DFT results

- Hg2UF6 (P-31m): r2SCAN+rVV10 wavelength (dip in reflectance) 680 nm, reflectance (dip in reflectance) 4 %
- CaZrZn (I4/mmm, tetragonal): r2SCAN wavelength (dip in reflectance) 410 nm, reflectance (dip in reflectance) 39 %
- Sr₂TaIr₄Ge₃ (P4̄m2, tetragonal): r2SCAN wavelength (dip in reflectance) 520 nm, reflectance (dip in reflectance) 37 %
- Mg2TaPd8 (C2/m): r2SCAN wavelength (dip in reflectance) 690 nm, reflectance (dip in reflectance) 58 %
- Zr₂AgGa (Fm3̄m, cubic): r2SCAN wavelength (dip in reflectance) 400 nm, reflectance (dip in reflectance) 43 %
- HfRh (Immm, orthorhombic): r2SCAN wavelength (dip in reflectance) 420 nm, reflectance (dip in reflectance) 39 %
- Ca₂La₄Sb₃O₂ (I4/mmm, tetragonal): r2SCAN+rVV10 wavelength (dip in reflectance) 650 nm, reflectance (dip in reflectance) 21 %
- Ba2Ru2Ge2N (C2/m): r2SCAN wavelength (dip in reflectance) 520 nm, reflectance (dip in reflectance) 39 %